Simulation summary

Calculations on ordered NbAs$_{1.5}$P$_{0.5}$ (No. 8) with DFT (PBEsol) yield an E$_{f}$ of -0.6 eV per atom.